Computed values

Crystal  Symmetry  Functional  ΔH_f [eV per atom]
VCuGa2  P4/mmm, No. 123  LDA  -0.23
CsNaCdSnS4  I-4, No. 82  PBEsol  -0.84